First-principles data

With r2SCAN meta-GGA, we obtain for CuCs2H4F10 (P21/c, #14) a mean Bader effective charge Q_B of Cs of 0.96 e, a mean Bader effective charge Q_B of Cu of 1.84 e, a mean Bader effective charge Q_B of H of 0.75 e and a mean Bader effective charge Q_B of F of -0.67 e. Calculations on La4NS3 (I4/mmm, #139) with r2SCAN meta-GGA yield a nitrogen electric field gradient (V_zz) of -3.48 ×10²¹ V/m², a N-site field-gradient asymmetry parameter of 0.00, a modulus of the nitrogen nuclear quadrupole coupling e²Qq/h of 1.72 MHz and a N NQR frequency ν_NQR (highest line) of 1.29 MHz.